According to PBEsol ΔSCF on r2SCAN+rVV10 geometries, a surface Ru atom (bonded to 6 Al and 4 Ru, and to S of the adsorbate; 0.1 Å above the adsorbate-free surface's top heavy atom; one of 2 alike) beside intact adsorbed SO2 on clean RuAl(110) (θ = 1.00 nm⁻²) (remark: its lab check passed, but had no case like this) has a Ru 3d5/2 chemical shift referenced to the substrate's own Ru 3d5/2 line of 0.17 eV.